Computed values

crystal, space group, case, theory, remark, result
FePd6Sb (iron palladium antimonide), No. 123, -, LDA (VWN), -, net magnetic moment 0.56 μB per atom
RuNi5 intermetallic, No. 65, -, PET-OMat-S (machine-learned potential), -, lowest optical phonon at the zone centre (negative if imaginary) 164.8 cm⁻¹
Mg3Y4Ag, P4/mmm, -0.5% biaxial strain in the (110) plane, MS-B86bl, -, calculated band gap 0.00 eV
AuHg2GaSe3S, No. 8, -, DFT-r2SCAN, -, formation energy -0.32 eV per atom
Y2FeC (yttrium iron carbide), No. 71, FM, GAM, -, density of states within about 0.4 eV of the Fermi level 1.002 states/eV per atom; spin polarisation near the Fermi level -19.82 %; largest spin moment on one atom 2.488 μB
KBi2NbO6, C2/m, -, r²SCAN50, -, calculated smallest direct gap 7.171 eV
MoIr8 intermetallic, No. 139, -, GFN1-xTB (tight binding), -, volume 15.7 Å³ per atom
MgCdSSe, R3m, -, DFT-r2SCAN, -, density 3.997 g/cm³; mean distance to the nearest neighbour 2.526 Å; lattice constant a 4.176 Å; lattice constant c 40.90 Å; mean distance from the Cd site to its 4 nearest neighbours 2.590 Å
In4P2AsSb, No. 25, -, DFT-r2SCAN, -, lattice constant a 4.324 Å; lattice constant b 8.654 Å; lattice constant c 6.110 Å; density 5.214 g/cm³; mean distance to the nearest neighbour 2.619 Å
Ta6Te3S, Amm2, at 4 GPa, rev-vdW-DF2, -, volume 20.4 Å³ per atom
BaPd2Sb2 (barium palladium antimonide), No. 139, -, DFT-r2SCAN, -, volume 25.0 Å³ per atom
NiSiP2, P-4m2, +0.5% biaxial strain in the (001) plane, PBEsol+DMFT, -, largest lasting moment of a d shell in the paramagnet 0.087 μB; largest instantaneous moment of a d shell 1.022 μB; mass enhancement of the quasiparticles 1.235
Mn3Ge (manganese germanide), No. 194, -, MACE-MPA-0 (machine-learned potential), -, formation energy -0.11 eV per atom
Mn2Pd12BiSb (manganese palladium bismuth antimonide), No. 139, non-spin-polarized, revTPSS, -, density of states within about 0.4 eV of the Fermi level 1.423 states/eV per atom
Bi2O2Se, No. 139, [100] axis strained uniaxially by -0.75%, DFT (LDA), -, "energy relative to the unstrained cell 0.455 meV/atom; uniaxial stress, positive in tension -0.962 GPa"
Ba2Mg4CoPt intermetallic, No. 6, -, DFT-HSE06, doubtful: it includes the strain energy of another functional's geometry, formation energy -0.32 eV per atom